Calculated properties

InP(001) with a Tb overlayer | r²SCAN with HSE06 band edges (remark: this method failed a lab check: a barrier's change between two contacts on one III–V crystal; this method failed a lab check: a barrier's change between two nitrides or other such compounds on Si or Ge; 4f levels left out) | electron Schottky barrier -0.03 eV | hole Schottky barrier 1.36 eV